Simulation summary

Task: estimate the DFT-PBEsol result for ClO$_{6}$Rb$_{2}$Sc (Fm-3m).
Answer: softest optical mode frequency at q = 0 (negative if unstable) -219.0 cm⁻¹

Task: estimate the DFT (r2SCAN) result for MoPt2Ag (P4/mmm).
Answer: softest optical mode frequency at q = 0 (negative if unstable) 86.06 cm⁻¹

Q: What does DFT (LDA) give for KNaHgTe2 (I-4m2)?
A: The softest optical mode frequency at q = 0 (negative if unstable) is 58.42 cm⁻¹.

Q: What does hybrid DFT (HSE06) give for CuIn$_{4}$Ni$_{2}$ (I4/mmm)?
A: The softest optical mode frequency at q = 0 (negative if unstable) is 37.07 cm⁻¹.

Q: What does hybrid DFT (HSE06) give for Pb3Ta2O8 (R-3m)?
A: The softest optical mode frequency at q = 0 (negative if unstable) is -49.14 cm⁻¹.

Q: What does DFT (r2SCAN) give for CoH$_{6}$Y (R-3m)?
A: The softest optical mode frequency at q = 0 (negative if unstable) is 90.34 cm⁻¹, the one-third of the trace of the high-frequency dielectric tensor is 6.958, the polarization-averaged long-wavelength refractive index is 2.638 and the double refraction (n$_{e}$ − n$_{o}$) is 0.110.

Q: What does DFT-PBEsol give for In2BiSbSe4 (P2/m)?
A: The softest optical mode frequency at q = 0 (negative if unstable) is 41.27 cm⁻¹.

Task: estimate the DFT (r2SCAN) result for GaIn$_{3}$P$_{2}$Sb$_{2}$ (Cm) (at 2 GPa).
Answer: softest optical mode frequency at q = 0 (negative if unstable) 32.01 cm⁻¹

Q: What does HSE06+D3(BJ) give for Hf$_{3}$Te$_{2}$ (I4/mmm) ((001)-plane biaxial strain: -0.75%)?
A: The softest optical mode frequency at q = 0 (negative if unstable) is 71.29 cm⁻¹.

Task: estimate the hybrid DFT (HSE06) result for AgAl$_{3}$Y$_{4}$ (Pmmm).
Answer: softest optical mode frequency at q = 0 (negative if unstable) 26.63 cm⁻¹

Task: estimate the r2SCAN+D3(BJ) result for Cl$_{2}$SZn$_{2}$ (P-3m1).
Answer: softest optical mode frequency at q = 0 (negative if unstable) 75.59 cm⁻¹

Task: estimate the DFT-PBEsol result for wurtzite-derived Mg$_{2}$N$_{3}$P (uniaxial [001] strain of -1%).
Answer: softest optical mode frequency at q = 0 (negative if unstable) 233.6 cm⁻¹, one-third of the trace of the high-frequency dielectric tensor 4.295 and polarization-averaged long-wavelength refractive index 2.072